{"compound": "tetragonal Cd₂MgTe₄Zn", "space_group": "P4̄2m", "method": "HSE06", "E_form [eV/atom]": -0.70}
{"compound": "monoclinic Ag₂HgSe₃SiTe", "space_group": "Cm", "method": "HSE06", "E_form [eV/atom]": -0.32}
{"compound": "monoclinic O₈SnTa₃", "space_group": "P2", "method": "revTPSS", "remark": "doubtful: it includes the strain energy of another functional's geometry", "E_form [eV/atom]": -2.36}
{"compound": "triclinic S₃W", "space_group": "P1̄", "method": "HSE06+D3(BJ)", "remark": "doubtful: it includes the strain energy of another functional's geometry", "E_form [eV/atom]": -0.44}
{"compound": "monoclinic Nb₄STe₉Zr", "space_group": "Cm", "method": "r2SCAN+rVV10", "E_form [eV/atom]": -0.69}
{"compound": "monoclinic AgCaMgSr", "space_group": "Cm", "method": "HSE06", "remark": "doubtful: it includes the strain energy of another functional's geometry", "E_form [eV/atom]": -0.12}
{"compound": "monoclinic ScSi₂", "space_group": "C2/m", "method": "r2SCAN", "E_form [eV/atom]": -0.26}
{"compound": "HfFeIr2", "space_group": "P4/mmm", "method": "r2SCAN", "remark": "doubtful: it relaxed to a cell whose proportions differ from the given one's by over 8%", "E_form [eV/atom]": -0.67}
{"compound": "rhombohedral GeO₃Sn", "space_group": "R3m", "method": "MACE-MPA-0 (machine-learned potential)", "E_form [eV/atom]": -1.49}
{"compound": "trigonal GaN₆Sc₄Y", "space_group": "P3m1", "method": "rMS-RPBEl", "remark": "doubtful: it includes the strain energy of another functional's geometry", "E_form [eV/atom]": -1.41}
{"compound": "orthorhombic As₃BiY₄", "space_group": "Cmmm", "method": "HSE06", "remark": "doubtful: it includes the strain energy of another functional's geometry", "E_form [eV/atom]": -1.62}
{"compound": "cubic CaF₆Ti", "space_group": "Fm3̄m", "method": "LDA", "remark": "doubtful: it includes the strain energy of another functional's geometry", "E_form [eV/atom]": -3.82}
{"compound": "tetragonal Ga₄HfMoV", "space_group": "I4̄m2", "method": "LDA", "remark": "doubtful: it includes the strain energy of another functional's geometry", "E_form [eV/atom]": -0.35}
{"compound": "rhombohedral S₂W", "space_group": "R3̄m", "method": "rev-vdW-DF2", "E_form [eV/atom]": -0.73, "lab value": "S2W (C7, P63/mmc): formation enthalpy -259.4 kJ/mol (298.15 K)"}
{"compound": "BaZn7O8", "space_group": "P3m1", "method": "HSE06", "remark": "doubtful: it includes the strain energy of another functional's geometry", "E_form [eV/atom]": -1.60}
{"compound": "tetragonal O₄SiZr", "space_group": "I4₁/amd", "method": "SevenNet-0 (machine-learned potential)", "E_form [eV/atom]": -3.12, "lab value": "formation enthalpy -3.5138 eV/atom (zircon, 298.15 K)"}
{"compound": "hexagonal Al₆FeGa₂", "space_group": "P6̄2m", "method": "HSE06", "E_form [eV/atom]": -0.01}
{"compound": "hexagonal Al₃FeGa₃Hg₂", "space_group": "P6̄2m", "method": "r2SCAN", "remark": "doubtful", "E_form [eV/atom]": 0.09}
{"compound": "orthorhombic CrHf₂MoN₂", "space_group": "Amm2", "method": "HSE06", "E_form [eV/atom]": -0.77}
{"compound": "Nb15In", "space_group": "Pm-3m", "method": "PET-OMat-S (machine-learned potential)", "E_form [eV/atom]": 0.01}
{"compound": "ZnSnAs2", "space_group": "Amm2", "method": "PBEsol", "E_form [eV/atom]": -0.11, "lab value": "ZnSnAs2 (I-42d): formation enthalpy -58.6 kJ/mol"}
{"compound": "tetragonal Al₄Cu₃Ru", "space_group": "P4/mmm", "method": "LDA", "remark": "doubtful: it includes the strain energy of another functional's geometry", "E_form [eV/atom]": -0.35}
{"compound": "trigonal Al₂AsP", "space_group": "P3̄m1", "method": "TPSS", "remark": "doubtful: it includes the strain energy of another functional's geometry", "E_form [eV/atom]": -0.33}
{"compound": "hexagonal AlC₂InV₄", "space_group": "P6̄m2", "method": "PET-OMat-S (machine-learned potential)", "E_form [eV/atom]": -0.46}
{"compound": "VNi", "space_group": "Pm-3m", "method": "r2SCAN+rVV10", "E_form [eV/atom]": -0.05}
{"compound": "triclinic Al₄AsInPSb₃", "space_group": "P1", "system": "ordering with P1 symmetry, 80% of pairs unlike", "method": "MS1", "E_form [eV/atom]": -0.33}
{"compound": "cubic FeNb₆Pd", "space_group": "Pm3̄", "method": "BEEF-vdW", "E_form [eV/atom]": -0.05}
{"compound": "PtNi3S6", "space_group": "R-3", "system": "R-3 order with 50% unlike pairs", "method": "r2SCAN+rVV10", "E_form [eV/atom]": -0.45}
{"compound": "tetragonal Pd₂Sc₂Sn", "space_group": "P4/mbm", "method": "MS-PBEl", "remark": "doubtful: it includes the strain energy of another functional's geometry", "E_form [eV/atom]": -0.93}
{"compound": "orthorhombic Ag₂GeHgO₄", "space_group": "Aem2", "method": "r2SCAN", "E_form [eV/atom]": -0.78}
{"compound": "tetragonal CdMnSn", "space_group": "P4/nmm", "method": "MACE-MPA-0 (machine-learned potential)", "remark": "not the ground state", "E_form [eV/atom]": 0.11}
{"compound": "tetragonal FePt₂", "space_group": "I4₁/amd", "method": "r2SCAN", "remark": "not the ground state; doubtful: it includes the strain energy of another functional's geometry", "E_form [eV/atom]": -0.25}